At the LDA level, Sn2LaNaO6 (Fm-3m) (remark: doubtful) shows a hole mass (harmonic mean over directions) of 1.144 m_e. According to PBEsol, MgKCsSe2 (P-4m2) (at 1.5 GPa) (remark: doubtful) has a hole mass (harmonic mean over directions) of 1.252 m_e. At the PBEsol level, Ga3Sc4N7 (C2/m) shows a hole mass (harmonic mean over directions) of 0.520 m_e. According to r2SCAN, GaAsP2Se6 (P21) has a hole mass (harmonic mean over directions) of 0.651 m_e. At the BLYP level, AlScGaInO6 (Cm) (+2.4% biaxial strain in the (001) plane) shows a hole mass (harmonic mean over directions) of 2.857 m_e, an energy relative to the unstrained cell of 11.99 meV/atom and a mean in-plane stress, positive in tension of 6.101 GPa. At the TPSS level, Ga3AlO6 (Cm) (remark: doubtful) shows a hole mass (harmonic mean over directions) of 3.158 m_e. According to r2SCAN+D3(BJ), BiAgF4 (R-3m) (remark: doubtful) has a hole mass (harmonic mean over directions) of 3.848 m_e. According to PBEsol, PdAs6H12O4 (C2/m) has a hole mass (harmonic mean over directions) of 1.634 m_e. According to PBE, Ge2CO6 (C222) (on the lattice of Si2CO6) (remark: doubtful) has a hole mass (harmonic mean over directions) of 3.253 m_e. According to PBEsol+D3(BJ), AlGa5N6 (R3) (-0.5% uniaxial strain along [0001]) has a hole mass (harmonic mean over directions) of 0.469 m_e. At the GLLB-SC level, SnGeSi8C10 (Pm) shows a hole mass (harmonic mean over directions) of 0.656 m_e. At the LDA level, magnesium metagermanate (P4mm) (remark: doubtful) shows a hole mass (harmonic mean over directions) of 1.143 m_e.